DFT results

When Ge-doped 3C-SiC (F-43m, 7.6×10²⁰ cm⁻³, 1.56% of C sites substituted) (neutral dopants in a periodic supercell, undoped r2SCAN lattice parameters, without SOC) is calculated with HSE06 on r2SCAN geometries (remark: not checked against measurements; the valence band edge is ill-defined), the mean energy of the Ge p level in the valence band (above the valence band edge) is -0.19 eV, the bottom of the Ge p level in the valence band (above the valence band edge) is -0.22 eV, the top of the Ge p level in the valence band (above the valence band edge) is -0.17 eV, the filling of the Ge p level in the valence band is 100 % and the share on Ge of the Ge p level in the valence band is 31 %.